Calculated properties

formula & space group & system & theory & remark & result \\
\hline
Si$_{2}$W & I4/mmm & interstitial vanadium diffusion & PBEsol on r2SCAN geometries & not checked against measurements; may not be converged with the cell's size & solution energy at the highest saddle (against bulk V) 7.43 eV \\
MoSi$_{2}$ & I4/mmm & Os$_\text{i}$ diffusion & PBEsol on r2SCAN geometries & not checked against measurements; may not be converged with the cell's size & solution energy at the highest saddle (against bulk Os) 8.60 eV \\
B$_{2}$Zr & P6/mmm & Cd$_\text{i}$ diffusion & optB86b-vdW on r2SCAN geometries & not checked against measurements; may not be converged with the cell's size; a lower path may be missing & solution energy at the highest saddle (against bulk Cd) 15.37 eV \\